DFT results

r²SCAN run on wurtzite LaN finished: effective longitudinal optical phonon frequency = 65 meV
r²SCAN run on Sm3AgSiS7 in P63 finished: effective longitudinal optical phonon frequency = 32 meV
r²SCAN run on W₂O₃(PO₄)₂ in Pnma finished: effective longitudinal optical phonon frequency = 78 meV
r²SCAN run on Li₃LaBi₂ in P3̄m1 finished: effective longitudinal optical phonon frequency = 21 meV
r²SCAN run on Mg₂CdZnO₄ in I4̄2m finished: effective longitudinal optical phonon frequency = 71 meV
r²SCAN run on PrCuO2 in R-3m finished: effective longitudinal optical phonon frequency = 46 meV
r2SCAN+U run on Mg₂Ni₃O₈ in C2/m finished: effective longitudinal optical phonon frequency = 66 meV
r2SCAN+rVV10 and r2SCAN run on Ba₂YGaS₅ in Cmc2₁ finished: effective longitudinal optical phonon frequency = 31 meV
r2SCAN+rVV10 and r2SCAN run on AgScTe₂ in P3̄m1 finished: effective longitudinal optical phonon frequency = 22 meV
r²SCAN run on SrCaO2 in I41/amd finished: effective longitudinal optical phonon frequency = 60 meV
r²SCAN run on Ta₂Pt₃S₈ in Pbam finished: effective longitudinal optical phonon frequency = 17 meV
r2SCAN+rVV10 and r2SCAN run on La₅InTe₈ in I4̄ finished: effective longitudinal optical phonon frequency = 18 meV
r2SCAN+rVV10 and r2SCAN run on KDyS₂ in R3̄m finished: effective longitudinal optical phonon frequency = 36 meV
r²SCAN run on CaZrN2 in R-3m finished: effective longitudinal optical phonon frequency = 71 meV
r2SCAN+rVV10 and r2SCAN run on Ag₂SiTe₃ in Cmc2₁ finished: effective longitudinal optical phonon frequency = 22 meV
r2SCAN+rVV10 and r2SCAN run on MoTe2 in P-6m2 finished: effective longitudinal optical phonon frequency = 30 meV